Simulation summary

With AM05, we obtain for tetragonal RhNiBaP2 in #119 a density of states within about 0.2 eV of the Fermi level of 0.830 states/eV per atom.
With r²SCAN, we obtain for Y2AuO2 in I4/mmm a density of states within about 0.2 eV of the Fermi level of 0.174 states/eV per atom.
With SCAN, we obtain for orthorhombic PdIrSi2 in #31 a density of states within about 0.2 eV of the Fermi level of 0.160 states/eV per atom.
Calculations on CuAl2-type NiTa2 in #140 (on the lattice of Ta2Si) with r²SCAN yield a density of states within about 0.2 eV of the Fermi level of 0.974 states/eV per atom.
Calculations on tetragonal MoTi5Si2 in #115 with HSE12s+SOC yield a density of states within about 0.2 eV of the Fermi level of 1.106 states/eV per atom.
Calculations on BaNiSn3 in I4mm (+1% biaxial strain in the (001) plane) with GGA-PBEsol yield a density of states within about 0.2 eV of the Fermi level of 0.382 states/eV per atom, an energy relative to the unstrained cell of 2.026 meV/atom and a mean in-plane stress, positive in tension of 1.162 GPa.
Calculations on orthorhombic Mo3Nb2Hf in #38 with GGA-PBEsol yield a density of states within about 0.2 eV of the Fermi level of 0.876 states/eV per atom, a shear modulus (Hill average) of 69.19 GPa, a Young's modulus (Hill average) of 186.4 GPa, a Drude plasma energy (mean over directions) of 6.696 eV, a resistivity times mean free path, ρλ (mean over directions) of 6.874 10⁻¹⁶ Ω m² and a Poisson's ratio (Hill average) of 0.347.
With SOGGA, we obtain for monoclinic AuAgPt2 in #10 a density of states within about 0.2 eV of the Fermi level of 0.499 states/eV per atom and a mean Fermi velocity of 6.146 10⁵ m/s.
Calculations on Ti5CuAl4 in P4/mmm with GGA-PBEsol yield a density of states within about 0.2 eV of the Fermi level of 0.848 states/eV per atom, a shear modulus (Hill average) of 68.91 GPa, a Young's modulus (Hill average) of 174.4 GPa, an elastic constant C11 of 198.3 GPa, an elastic constant C12 of 72.30 GPa and an elastic constant C13 of 99.62 GPa.
Calculations on orthorhombic ordered Nb3Mo0.5W1.5 in #38 with optB88-vdW yield a density of states within about 0.2 eV of the Fermi level of 0.789 states/eV per atom.
With GGA-PBEsol, we obtain for tetragonal Mo5Nb2Ta in #139 a density of states within about 0.2 eV of the Fermi level of 0.529 states/eV per atom.
With LDA, we obtain for orthorhombic AuPt2 in #71 a density of states within about 0.2 eV of the Fermi level of 1.392 states/eV per atom and a mean Fermi velocity of 3.336 10⁵ m/s.
Calculations on rhombohedral HgGeSb2 in #166 with LAK yield a density of states within about 0.2 eV of the Fermi level of 0.585 states/eV per atom and a mean Fermi velocity of 8.557 10⁵ m/s.
With GGA-PBEsol, we obtain for Gd3ScO in Pm-3m (-1.2% biaxial strain in the (001) plane) (remark: not the ground state) a density of states within about 0.2 eV of the Fermi level of 0.995 states/eV per atom, a spin polarisation near the Fermi level of -27.64 %, a largest spin moment on one atom of 6.959 μB, an energy relative to the unstrained cell of 2.274 meV/atom and a mean in-plane stress, positive in tension of -1.448 GPa.
With GGA-PBEsol, we obtain for V5Co in Cmmm a density of states within about 0.2 eV of the Fermi level of 0.992 states/eV per atom, a shear modulus (Hill average) of 64.10 GPa, a Young's modulus (Hill average) of 174.9 GPa, a Poisson's ratio (Hill average) of 0.364, a longitudinal speed of sound in a polycrystal of 6.526 km/s and a transverse speed of sound in a polycrystal of 3.015 km/s.
Calculations on rhombohedral HgNa3F6 in #146 with HSE (remark: doubtful: the average over energy may be far from the value at the Fermi level itself, and can even change the other way) yield a density of states within about 0.2 eV of the Fermi level of 0.944 states/eV per atom.